DFT results

Formula  System  Method  Length of the Ti–N bond to the leaving group [Å]  Magnitude of the imaginary vibrational frequency [cm-1]
the second transition state in the aqueous cleavage of the Ti-N bond of Ti(OH)3-NHTi(OH)3 (a cluster model of the oxidised surface of a nitride of Ti) by Cl⁻  3 further explicit waters, etchant at 1 mol/L, a path on which the metal first binds the new group; at this point: Ti-N breaks  B3LYP-D4/C-PCM  3.021  100
third transition state in the aqueous cleavage of the Ti-N bond of Ti(OH)3-NHTi(OH)3 (a cluster model of the oxidised surface of a nitride of Ti) by H2O2 (keeping its O-O bond)  3 further explicit waters, etchant at 1 mol/L, a path on which the metal first binds the new group; at this point: H transfer  B3LYP-D4/C-PCM  2.225  769